According to DFT (r2SCAN), Mg2Pt4Cu2B (space group I4/mmm) has an interband ε2 at 0.5 eV of 77, an interband ε2 at 0.75 eV of 42, an interband ε2 at 1 eV of 23, an interband ε2 at 1.25 eV of 16, an interband ε2 at 1.5 eV of 18 and an interband ε2 at 2 eV of 16. At the DFT (r2SCAN) level, orthorhombic ScTiPd₄ (space group Cmcm) shows an interband ε2 at 0.5 eV of 46, an interband ε2 at 0.75 eV of 44, an interband ε2 at 1 eV of 34, an interband ε2 at 1.25 eV of 26, an interband ε2 at 1.5 eV of 23 and an interband ε2 at 2 eV of 23. According to DFT (r2SCAN), orthorhombic ZnAl₅ (space group Amm2) has an interband ε2 at 3 eV of 4.0 and an interband ε2 at 5 eV of 0.98. At the DFT (r2SCAN) level, rhombohedral Y₃In₄ (space group R3̄) shows an interband ε2 at 0.5 eV of 84, an interband ε2 at 0.75 eV of 54, an interband ε2 at 1 eV of 35, an interband ε2 at 1.25 eV of 29, an interband ε2 at 1.5 eV of 25 and an interband ε2 at 2 eV of 21. According to DFT (r2SCAN), tetragonal Sc₄Si₂N (space group I4/mmm) has an interband ε2 at 0.5 eV of 29, an interband ε2 at 0.75 eV of 21, an interband ε2 at 1 eV of 16, an interband ε2 at 1.25 eV of 13, an interband ε2 at 1.5 eV of 15 and an interband ε2 at 2 eV of 18. According to DFT (r2SCAN), orthorhombic La₂Pd₂Si₃ (space group Cmcm) has an interband ε2 at 3 eV of 13 and an interband ε2 at 5 eV of 8.9. At the DFT (r2SCAN) level, NiCu3 (space group Fm-3m) shows an interband ε2 at 0.5 eV of 45, an interband ε2 at 0.75 eV of 26, an interband ε2 at 1 eV of 28, an interband ε2 at 1.25 eV of 31, an interband ε2 at 1.5 eV of 23 and an interband ε2 at 2 eV of 17. At the DFT (r2SCAN) level, tetragonal ZrNi₂Au (space group I4̄m2) shows an interband ε2 at 0.5 eV of 0.22, an interband ε2 at 0.75 eV of 4.6, an interband ε2 at 1 eV of 16, an interband ε2 at 1.25 eV of 19, an interband ε2 at 1.5 eV of 22 and an interband ε2 at 2 eV of 29. At the DFT (r2SCAN) level, tetragonal Zr₆IrAu (space group I4/mmm) shows an interband ε2 at 0.5 eV of 92, an interband ε2 at 0.75 eV of 74, an interband ε2 at 1 eV of 50, an interband ε2 at 1.25 eV of 40, an interband ε2 at 1.5 eV of 39 and an interband ε2 at 2 eV of 25. At the DFT (r2SCAN) level, Ca4PtCu3 (space group Pmm2) shows an interband ε2 at 3 eV of 6.1 and an interband ε2 at 5 eV of 4.0. According to DFT (r2SCAN), cubic CaCu₆O₈ (space group Fm3̄m) has an interband ε2 at 0.5 eV of 18, an interband ε2 at 0.75 eV of 14, an interband ε2 at 1 eV of 7.5, an interband ε2 at 1.25 eV of 6.5, an interband ε2 at 1.5 eV of 6.9 and an interband ε2 at 2 eV of 4.6. According to DFT (r2SCAN), cubic Ni₃CoS₄ (space group P4̄3m) has an interband ε2 at 3 eV of 6.7 and an interband ε2 at 5 eV of 3.9. According to r²SCAN+rVV10, rhombohedral Y₈Ge₃PSe₃ (space group R3̄m) has an interband ε2 at 0.5 eV of 26, an interband ε2 at 0.75 eV of 15, an interband ε2 at 1 eV of 12, an interband ε2 at 1.25 eV of 12, an interband ε2 at 1.5 eV of 12 and an interband ε2 at 2 eV of 11. At the DFT (r2SCAN) level, hexagonal HfTiInC (space group P6₃mc) shows an interband ε2 at 3 eV of 12 and an interband ε2 at 5 eV of 12. At the DFT (r2SCAN) level, orthorhombic CaNi₂P₄ (space group Fddd) shows an interband ε2 at 3 eV of 12 and an interband ε2 at 5 eV of 7.9. According to r²SCAN+rVV10, monoclinic Ag₅PTe₆ (space group C2/m) has an interband ε2 at 3 eV of 11 and an interband ε2 at 5 eV of 6.0. According to DFT (r2SCAN), cubic MgIr₂Al (space group Fm3̄m) has an interband ε2 at 0.5 eV of 20, an interband ε2 at 0.75 eV of 5.8, an interband ε2 at 1 eV of 2.7, an interband ε2 at 1.25 eV of 2.3, an interband ε2 at 1.5 eV of 3.4 and an interband ε2 at 2 eV of 11. According to DFT (r2SCAN), hexagonal GdAg₂Zn₃ (space group P6/mmm) has an interband ε2 at 3 eV of 11 and an interband ε2 at 5 eV of 7.0. At the DFT (r2SCAN) level, orthorhombic Rh₆IrPt₅ (space group Immm) shows an interband ε2 at 0.5 eV of 160, an interband ε2 at 0.75 eV of 82, an interband ε2 at 1 eV of 59, an interband ε2 at 1.25 eV of 46, an interband ε2 at 1.5 eV of 39 and an interband ε2 at 2 eV of 26. According to DFT (r2SCAN), Nb14SnSb (space group Cmmm) has an interband ε2 at 3 eV of 18 and an interband ε2 at 5 eV of 14. At the DFT (r2SCAN) level, tetragonal La₂Pt₄CuGa₃ (space group P4̄m2) shows an interband ε2 at 3 eV of 10 and an interband ε2 at 5 eV of 8.2. At the DFT (r2SCAN) level, BaIr2 (space group P6/mmm) shows an interband ε2 at 0.5 eV of 20, an interband ε2 at 0.75 eV of 13, an interband ε2 at 1 eV of 10, an interband ε2 at 1.25 eV of 11, an interband ε2 at 1.5 eV of 12 and an interband ε2 at 2 eV of 16. According to DFT (r2SCAN), tetragonal SrCuAuSi₂ (space group I4̄m2) has an interband ε2 at 0.5 eV of 21, an interband ε2 at 0.75 eV of 23, an interband ε2 at 1 eV of 17, an interband ε2 at 1.25 eV of 12, an interband ε2 at 1.5 eV of 9.5 and an interband ε2 at 2 eV of 9.3. At the DFT (r2SCAN) level, tetragonal La₂AgGa₄Al₃ (space group P4̄m2) shows an interband ε2 at 3 eV of 17 and an interband ε2 at 5 eV of 7.1. According to DFT (r2SCAN), orthorhombic Sc₃PtC₄ (space group Immm) has an interband ε2 at 0.5 eV of 23, an interband ε2 at 0.75 eV of 14, an interband ε2 at 1 eV of 18, an interband ε2 at 1.25 eV of 17, an interband ε2 at 1.5 eV of 15 and an interband ε2 at 2 eV of 16. According to r²SCAN+rVV10, monoclinic Y₆Sb₅S (space group C2/m) has an interband ε2 at 0.5 eV of 2.1, an interband ε2 at 0.75 eV of 0.59, an interband ε2 at 1 eV of 1.7, an interband ε2 at 1.25 eV of 7.1, an interband ε2 at 1.5 eV of 8.0 and an interband ε2 at 2 eV of 11. At the r²SCAN+rVV10 level, monoclinic NaAu₂Sb₂ (space group C2/m) shows an interband ε2 at 0.5 eV of 26, an interband ε2 at 0.75 eV of 23, an interband ε2 at 1 eV of 14, an interband ε2 at 1.25 eV of 11, an interband ε2 at 1.5 eV of 13 and an interband ε2 at 2 eV of 17. According to DFT (r2SCAN), ScCoNiIn (space group F-43m) has an interband ε2 at 0.5 eV of 19, an interband ε2 at 0.75 eV of 30, an interband ε2 at 1 eV of 34, an interband ε2 at 1.25 eV of 36, an interband ε2 at 1.5 eV of 20 and an interband ε2 at 2 eV of 19. At the DFT (r2SCAN) level, Heusler YPd₂In shows an interband ε2 at 3 eV of 5.7 and an interband ε2 at 5 eV of 6.9. According to DFT (r2SCAN), tetragonal Y₂Rh₅ZnB₂ (space group P4/mbm) has an interband ε2 at 0.5 eV of 43, an interband ε2 at 0.75 eV of 26, an interband ε2 at 1 eV of 31, an interband ε2 at 1.25 eV of 23, an interband ε2 at 1.5 eV of 20 and an interband ε2 at 2 eV of 19. At the DFT (r2SCAN) level, Sr2Ag4In5 (space group Immm) shows an interband ε2 at 0.5 eV of 89, an interband ε2 at 0.75 eV of 51, an interband ε2 at 1 eV of 39, an interband ε2 at 1.25 eV of 31, an interband ε2 at 1.5 eV of 26 and an interband ε2 at 2 eV of 19. According to DFT (r2SCAN), Sr2RhIrGa4 (space group Amm2) has an interband ε2 at 0.5 eV of 48, an interband ε2 at 0.75 eV of 34, an interband ε2 at 1 eV of 29, an interband ε2 at 1.25 eV of 25, an interband ε2 at 1.5 eV of 20 and an interband ε2 at 2 eV of 10.